According to HISS, a Si vacancy near the interface of pseudomorphic Si0.5Ge0.5 on Si(001) (0.7 Å into the Si from interface 1, at a site bonded to 1 Ge + 3 Si) (remark: one site in one model; shallow levels aren't counted; the defect moves or rebonds away from this site) has a stable charge state at the VBM of Si₀.₅Ge₀.₅ of -1 e and an equilibrium charge state with EF at the conduction band edge of Si₀.₅Ge₀.₅ of -2 e.